Simulation summary

We ran HSE06-D3(BJ)//r2SCAN+rVV10 on the reaction Cl* + SiH3Cl → H* + SiH2Cl2 on Cl-terminated Si(100)-(2×1), one Cl per surface dimer atom (1.18 nm² of surface per supercell) (remark: r2SCAN+rVV10 missed its lab check on barriers) and found that its activation barrier (from the adsorbed state) is 1.45 eV and its transition-state energy (relative to the separated reactants) is 1.20 eV.

We ran rev-vdW-DF2//r2SCAN+rVV10 on the reaction O-H* + Mo(NtBu)2(NMe2)2 → O-Mo(NtBu)(NHtBu)(NMe2)2* (Mo(NtBu)2(NMe2)2 = bis(tert-butylimido)bis(dimethylamido)molybdenum) on amorphous Ta2O5 with 4.7 OH per nm² (1.27 nm² cell) (remark: r2SCAN+rVV10 missed its lab check on barriers; a lower, reacted state exists; crowded by its periodic images; one patch of a glass that a learned potential made; the slab has a lower form) and found that its activation barrier (from the adsorbed state) is 0.54 eV.

When the etch step (*N)SiF3 + PF5(g) → *N(PF4) + SiF4(g) (PF5 breaking the last Si-N back bond; once the site has reacted with 2 HF; the site also has a dative bond) on β-Si3N4(0001) with 6.0 NH2 and 6.0 NH per nm² (1.50 nm² cell) is calculated with rev-vdW-DF2//r2SCAN+rVV10 (remark: r2SCAN+rVV10 missed its lab check on barriers; a higher saddle may lie on the way; other bonds change too; the reference surface relaxed to a lower form), the activation barrier (from the adsorbed state) is 1.52 eV, the transition-state energy (relative to the separated reactants) is 1.30 eV and the overall barrier (largest rise from any state to a later one, desorption included) is 1.52 eV.

We ran ωB97M-V//r2SCAN+rVV10 on the reaction O-H* + SiH2(NEt2)2 → O-SiH2(NEt2)* + HNEt2 (first ligand exchange) on hydroxylated monoclinic HfO2(-111) with 2.3 terminal and 2.3 bridging OH/nm² (slab model with a 1.31 nm² lateral cell) (remark: r2SCAN+rVV10 missed its lab check on barriers; a barrierless path may exist; a higher saddle may lie on the way; a lower path may exist; the reference surface relaxed to a lower form) and found that its activation barrier (from the adsorbed state) is 0.33 eV, its transition-state energy (relative to the separated reactants) is -1.03 eV and its overall barrier (largest rise from any state to a later one, desorption included) is 1.13 eV.